At the DFT-PBE level, ordered Hf0.5Zr0.5N (Pmma, #51) (-1.2% biaxial strain in the (010) plane) shows a density of states within about 0.2 eV of the Fermi level of 0.259 states/eV per atom, an energy relative to the unstrained cell of 6.340 meV/atom and a mean in-plane stress, positive in tension of -6.997 GPa.
According to DFT-r2SCAN, VNb3P4 (Pmm2, #25) (remark: doubtful) has a density of states within about 0.2 eV of the Fermi level of 0.244 states/eV per atom.
At the DFT-r2SCAN level, InLiO (P4/mmm, #123) shows a density of states within about 0.2 eV of the Fermi level of 0.126 states/eV per atom.
According to PBE+D3(BJ), ScVBr6 (P-31m, #162) has a density of states within about 0.2 eV of the Fermi level of 0.743 states/eV per atom, a spin polarisation near the Fermi level of 100 % and a largest spin moment on one atom of 1.727 μB.
According to SCAN, Au2CdInSn (P-6m2, #187) has a density of states within about 0.2 eV of the Fermi level of 0.320 states/eV per atom.
At the DFT-r2SCAN level, ordered HgGa0.5Al0.5O2 (P-3m1, #164) shows a density of states within about 0.2 eV of the Fermi level of 0.430 states/eV per atom.
At the DFT-PBE level, Ba2TiTaO6 (P4/mmm) (-1.2% biaxial strain in the (100) plane) shows a density of states within about 0.2 eV of the Fermi level of 0.205 states/eV per atom.
At the DFT-PBEsol level, SrZnTaO4 (I4mm, #107) shows a density of states within about 0.2 eV of the Fermi level of 0.317 states/eV per atom.